DFT results

Task: estimate the r2SCAN+rVV10 result for Hf(NEtMe)4 adsorbed on bare CoSi2(111), ending in a Si-Co-Si trilayer (intact molecule, surface coverage 0.91 nm^-2).
Answer: shortest bond from adsorbate Hf to surface Co 3.23 Å, shortest bond from adsorbate N to surface Si 1.87 Å, largest change in Hf-N bond length on adsorption 0.268 Å, largest change in C-N bond length on adsorption 0.050 Å and largest change in C-H bond length on adsorption -0.014 Å